Compound & Symmetry & Functional & Remark & Result \\
\hline
tetragonal Pd$_{4}$Fe$_{3}$Mn & #99 & r²SCAN & the magnetic order is undecided & site magnetic moment (max.) 3.76 μ_B; saturation magnetization 0.00 T; abs((N_↑ − N_↓)/(N_↑ + N_↓)) at E$_{F}$ 0.00 %; energy advantage of parallel spin alignment over the best alternative arrangement -3 meV per magnetic atom \\
GdCuHg16Be2Se20 & P-4 & r2SCAN+rVV10 & - & V/N 27 Å3/atom \\
K2Ni(CN)2 & P42/mnm & r2SCAN+rVV10 & - & calculated density 2.09 g/cm3; formation energy with respect to competing phases 204 meV/atom; E$_{coh}$ per atom 4.79 eV per atom \\
monoclinic Ir$_{3}$YB & #7 & r²SCAN & - & calculated density 14.90 g/cm3; formation energy with respect to competing phases 12 meV/atom; E$_{coh}$ per atom 7.06 eV per atom; density of states at the Fermi level 0.52 per eV per atom \\
cubic ordered Mg$_{0.9375}$Zn$_{0.0625}$O(1 0 0) & #216 & r²SCAN & perhaps lowered by a distortion & surface formation energy 0.8 J/m^2 \\
monoclinic zirconium tritelluride(0 0 1) & #11 & r2SCAN+D4 & - & surface formation energy 0.1 J/m^2 \\
cubic NiMgTb$_{4}$ & #216 & r²SCAN & - & calculated density 7.57 g/cm3; formation energy with respect to competing phases -13 meV/atom; density of states at the Fermi level 0.99 per eV per atom \\
monoclinic TiZr$_{2}$Hf$_{2}$C$_{3}$N$_{2}$ & #12 & PBEsol & - & V/N 12 Å3/atom \\